{"compound": "the reaction BHOC(CH3)(CHC(CH3)(O))* → BOC(CH3)(CHC(CH3)(O))* + H* on Cu(111)", "method": "rev-vdW-DF2", "remark": "this method missed its lab check", "E_a from the adsorbed reactant [eV]": 0.38}
{"compound": "HCN(ads) → CH(ads) + N(ads) on Si-terminated NbSi₂(101̄2)", "method": "optB88-vdW//rev-vdW-DF2", "remark": "the same calculation in rev-vdW-DF2 missed its lab check; the barrier may be far too high, as the path may not begin at the reactant's lowest pose", "E_a from the adsorbed reactant [eV]": 0.93, "TS energy vs. gas-phase reactant [eV]": -1.19}
{"compound": "the reaction Al(CH3CH(CH2)CH3)2(Cp)* → Al(CH3CH(CH2)CH3)(Cp)* + CH3CH(CH2)CH3* on Al-terminated RuAl(100)", "method": "optB88-vdW//rev-vdW-DF2", "remark": "the same calculation in rev-vdW-DF2 missed its lab check", "E_a from the adsorbed reactant [eV]": 0.72, "TS energy vs. gas-phase reactant [eV]": -1.21}
{"compound": "the reaction CF3C(O)2CHC(CF3)O* → CHC(CF3)O* + CF3C(O)O* on Rh(211)", "method": "r²SCAN+rVV10//rev-vdW-DF2", "remark": "the same calculation in rev-vdW-DF2 missed its lab check; the slab's lower magnetic state isn't used", "E_a from the adsorbed reactant [eV]": 0.78}
{"compound": "H-transfer step from adsorbed C₂H₂ to the Ru(101̄1) surface, C₂H₂* → CHC* + H*", "method": "optB88-vdW//rev-vdW-DF2", "remark": "the same calculation in rev-vdW-DF2 missed its lab check", "E_a from the adsorbed reactant [eV]": 0.58, "TS energy vs. gas-phase reactant [eV]": -2.60}
{"compound": "the reaction CCCHCHCC* → CCHCHCC* + C* on Mo(110)", "method": "rev-vdW-DF2", "remark": "this method missed its lab check", "E_a from the adsorbed reactant [eV]": 1.10}
{"compound": "dissociation of adsorbed CH₂CHCH₂ into adsorbed CH₂CHCH and an adsorbed H atom on Si-terminated IrSi(011) (axes b < a < c)", "method": "r²SCAN+rVV10//rev-vdW-DF2", "remark": "the same calculation in rev-vdW-DF2 missed its lab check", "E_a from the adsorbed reactant [eV]": 1.17}
{"compound": "ligand-loss step on Al/Rh-terminated RhAl(110) (Rh(CH₃C(CH₂)CH₃)(CO)₂* → Rh(CO)₂* + CH₃C(CH₂)CH₃*)", "method": "r²SCAN+rVV10//rev-vdW-DF2", "remark": "the same calculation in rev-vdW-DF2 missed its lab check", "E_a from the adsorbed reactant [eV]": 0.67}
{"compound": "reaction AlH(Cp)* → AlH* + (Cp)* on Al/Ni-terminated NiAl(110)", "method": "optB88-vdW//rev-vdW-DF2", "remark": "the same calculation in rev-vdW-DF2 missed its lab check; the barrier may be too low, as DFT didn't follow the whole path", "E_a from the adsorbed reactant [eV]": 1.34}
{"compound": "the reaction cyclo[C(CH2CH3)(SiCl2)CHCHCHCH]* → cyclo[C(CH2CH3)(SiCl)CHCHCHCH]* + Cl* on Ru/Si-terminated CsCl-type RuSi(110)", "method": "r²SCAN+rVV10//rev-vdW-DF2", "remark": "the same calculation in rev-vdW-DF2 missed its lab check", "E_a from the adsorbed reactant [eV]": 0.68}
{"compound": "CH₂C(C)N(ads) → CH₂CC(ads) + N(ads) on Al-terminated Al₃Ta(110)", "method": "r²SCAN+rVV10//rev-vdW-DF2", "remark": "the same calculation in rev-vdW-DF2 missed its lab check", "E_a from the adsorbed reactant [eV]": 1.42}
{"compound": "the reaction CO* → C* + O* on Ni/Si-terminated NiSi(111)", "method": "rev-vdW-DF2", "remark": "this method missed its lab check", "E_a from the adsorbed reactant [eV]": 0.95, "TS energy vs. gas-phase reactant [eV]": -0.06}
{"compound": "MoOBr₄(ads) → MoOBr₃(ads) + Br(ads) on Si-terminated tetragonal MoSi₂(112)", "method": "rev-vdW-DF2", "remark": "this method missed its lab check; the surface itself rearranges; further bonds break past the saddle", "E_a from the adsorbed reactant [eV]": 0.10}
{"compound": "H-transfer step from adsorbed SiH₂Br to the W(110) surface, SiH₂Br* → SiHBr* + H*", "method": "optB88-vdW//rev-vdW-DF2", "remark": "the same calculation in rev-vdW-DF2 missed its lab check", "E_a from the adsorbed reactant [eV]": 0.04}
{"compound": "the reaction CH3OH* → CH3* + OH* on Ir(111) precovered with 1.9 (EtCp) per nm²", "system": "1.61 nm² cell", "method": "RPBE//rev-vdW-DF2", "remark": "the reactant is unbound in this method, so this means little", "E_a from the adsorbed reactant [eV]": 2.33}
{"compound": "reaction Ti(CH3CH(CH3)O)3(NH)* → Ti(CH3CH(CH3)O)2(NH)* + CH3CH(CH3)O* on N/Ti-terminated TiN(100)", "method": "rev-vdW-DF2", "remark": "this method missed its lab check", "E_a from the adsorbed reactant [eV]": 1.32}
{"compound": "dissociation of adsorbed Ta(N(CH₃)₂)5 into adsorbed Ta(N(CH₃)₂)4 and N(CH₃)₂ on Si-terminated TaSi₂(101̄2)", "method": "r²SCAN+rVV10//rev-vdW-DF2", "remark": "the same calculation in rev-vdW-DF2 missed its lab check", "E_a from the adsorbed reactant [eV]": 0.37, "TS energy vs. gas-phase reactant [eV]": -0.65}
{"compound": "CH₃NH₂(ads) → CH₃NH(ads) + H(ads) on Si-terminated NiSi₂(111)", "method": "optB88-vdW//rev-vdW-DF2", "remark": "the same calculation in rev-vdW-DF2 missed its lab check", "E_a from the adsorbed reactant [eV]": 0.93, "TS energy vs. gas-phase reactant [eV]": -0.15}
{"compound": "the reaction CH2NH2* → CHNH2* + H* on Si/Ti-terminated C54-TiSi2(131) (axes a < b < c)", "method": "rev-vdW-DF2", "remark": "this method missed its lab check", "E_a from the adsorbed reactant [eV]": 0.85}
{"compound": "Al(CH₃)₂Cl* → Al(CH₃)Cl* + CH₃* on the Al-terminated γ-TiAl (110) surface", "method": "r²SCAN+rVV10//rev-vdW-DF2", "remark": "the same calculation in rev-vdW-DF2 missed its lab check; the slab's lower magnetic state isn't used", "E_a from the adsorbed reactant [eV]": 0.11, "TS energy vs. gas-phase reactant [eV]": -1.37}
{"compound": "AlClF(ads) → AlF(ads) + Cl(ads) on Al-terminated Al₃Ti(110)", "method": "optB88-vdW//rev-vdW-DF2", "remark": "the same calculation in rev-vdW-DF2 missed its lab check", "E_a from the adsorbed reactant [eV]": 0.48}
{"compound": "the reaction Co(Me-amd)* → Co* + Me-amd* on Al/Co-terminated CoAl(110)", "system": "Me-amd: N,N'-dimethylacetamidinate", "method": "rev-vdW-DF2", "remark": "this method missed its lab check; the program warned about an electronic state", "E_a from the adsorbed reactant [eV]": 0.22}
{"compound": "the reaction CH3CNC(CH3)NC(CH2)CH2* → CH2C(CH2)NC(CH3)NCCH2* + H* on Ni-terminated δ-Ni2Si(100) (axes b < a < c)", "method": "r²SCAN+rVV10//rev-vdW-DF2", "remark": "the same calculation in rev-vdW-DF2 missed its lab check", "E_a from the adsorbed reactant [eV]": 0.69}
{"compound": "the reaction N2H4* → 2 NH2* on N-terminated ε-TaN(10-11)", "method": "optB88-vdW//rev-vdW-DF2", "remark": "the same calculation in rev-vdW-DF2 missed its lab check", "E_a from the adsorbed reactant [eV]": 0.24, "TS energy vs. gas-phase reactant [eV]": -1.82}